{"formula": "RhCp(CO)2 adsorbed on Rh(111) precovered with 10.2 O per nm²", "case": "1.57 nm² cell", "xc": "rev-vdW-DF2", "shortest bond between an Rh atom of the adsorbate and an Rh atom of the surface [Å]": 2.62, "shortest C–Rh bond length between adsorbate and surface [Å]": 1.96, "maximum Rh–C bond distance in the adsorbate [Å]": 2.29, "max. C-C bond length (adsorbate) [Å]": 1.44, "intra-adsorbate C–O bond length [Å]": 1.17}